Computed values

- Pb2SeSnTe2 (Cm), -2.25% biaxial strain in the (100) plane: DFT (PBEsol) computed VBM–CBM gap 0.00 eV
- SeTeV (R3m): optB88-vdW computed VBM–CBM gap 0.00 eV
- rutile-type iron(II) fluoride, +2% uniaxial strain along [100], other dimensions held: r²SCAN0 computed VBM–CBM gap 4.62 eV
- AlBN2 (Pmm2): HSE06@PBE computed VBM–CBM gap 3.65 eV
- BaH2Te2Ti (Pmm2): HSE06 hybrid DFT computed VBM–CBM gap 0.68 eV
- ordered Na0.6Li0.4F (I4/mmm): r²SCAN+rVV10 computed VBM–CBM gap 7.35 eV
- BaO6SrZr2 (Pmm2): HSE06@PBE computed VBM–CBM gap 5.15 eV
- KLaS4Si (P21/m), +1.2% biaxial strain in the (001) plane: r2SCAN meta-GGA computed VBM–CBM gap 3.11 eV